r2SCAN+rVV10 gives Tl3La2CeTe6 (space group C2/m) an effective electron mass at 3° to the a direction of 11 m0, an effective mass of electrons along the crystallographic b axis of 12 m0 and an electron effective mass at 3° from the normal to the ab plane of 33 m0.

DFT (r2SCAN) predicts that tetragonal Hf₂CoIr (space group P4/mmm) has a Hf 5d electron count per atom (filled states) of 3.1, a hafnium 5d band centre (filled states only, Fermi level at zero) of -3.09 eV, a Co 3d electron count per atom (filled states) of 7.7, a cobalt 3d band centre (filled states only, Fermi level at zero) of -2.64 eV, an Ir 5d electron count per atom (filled states) of 7.9 and an iridium 5d band centre (filled states only, Fermi level at zero) of -3.75 eV.

hybrid DFT (HSE06) predicts that monoclinic BiPCl (space group C2/m) has a calculated band gap of 1.04 eV.

DFT (r2SCAN) predicts that CuMn2S4 (space group Fd-3m) has a reflectivity at 450 nm of 40 %, a reflectivity at 550 nm of 31 %, a reflectivity at 633 nm of 41 % and a reflectivity at 650 nm of 42 %.